Crystal & Symmetry & Functional & Remark & Energy of formation [eV per atom] \\
\hline
SrMg2Zn2Ga2 & R-3m & HSE06 hybrid DFT & doubtful: it includes the strain energy of another functional's geometry & -0.29 \\
ScGaN$_2$ & Pmn2$_1$ & PET-OMAD-S (machine-learned potential) & - & -1.13 \\
TiGeP2O & Cc & r2SCAN meta-GGA & - & -0.81 \\
Mg$_4$AuCu & I422 & HSE06 hybrid DFT & - & -0.29 \\
Ir2In2B & Immm & r2SCAN+SOC & doubtful: it includes the strain energy of another functional's geometry & -0.26 \\
Cu3Co & R-3m & PET-OMat-S (machine-learned potential) & - & 0.16 \\
V$_2$MoSi & P4$_2$/mmc & DFT (PBEsol) & - & -0.51 \\
SrCuIn & C2/m & AM05 & doubtful: it includes the strain energy of another functional's geometry & -0.22 \\
As4Se3 & R-3m & MACE-MPA-0+D3(BJ) (machine-learned potential) & - & -0.09 \\
Ag$_2$In$_2$TeSe$_3$ & C2 & SevenNet-0 (machine-learned potential) & - & -0.40 \\
As$_2$S$_2$Te & R3m & r2SCAN+rVV10 & - & -0.08 \\
LiAgIn$_2$S$_4$ & I$\bar{4}$ & LAK & doubtful: it includes the strain energy of another functional's geometry & -0.98 \\